Crystal  Symmetry  Case  Theory  DOS within ~0.2 eV of E_F [states/eV per atom]
Nb1 Pt1 S4  C2/m  pressurized to 0.5 GPa  MS2  0.612